DFT results

Task: estimate the r²SCAN+rVV10 result for monoclinic BaSe$_3$ in #7.
Answer: enthalpy of formation -1.21 eV atom⁻¹